Calculated properties

[r²SCAN+rVV10] calcium subnitride in P-3m1: σ_abs/V for a small spherical nanoparticle in water at λ = 400–700 nm = 8.5 μm²/μm³, σ_abs/V for a small spherical nanoparticle in water at λ = 700–1350 nm = 19 μm²/μm³
[DFT-r2SCAN] Y2PtCuAl4 in Amm2: shortest Cu–Al distance = 2.52 Å, shortest Pt–Al distance = 2.56 Å, shortest Y–Cu distance = 2.87 Å, shortest Y–Pt distance = 2.89 Å